DFT results

| Crystal | System | Theory | Remark | Molecular adsorption energy, E(surface + molecule) − E(surface) − E(molecule) [eV] |
|---|---|---|---|---|
| amorphous Si3N4 with 4.3 NH2 and 4.3 NH per nm² | tetrakis(dimethylamido)hafnium adsorbed on a full inhibitor layer of benzotriazole (bound by benzotriazole + NH2* → C6H4N3* + NH3; 3.4 per nm²), less one molecule per cell,, 1.16 nm² cell | optB88-vdW//r2SCAN+rVV10 | not checked against measurements; one patch of a glass that a learned potential made; the slab has a lower form | -1.38 |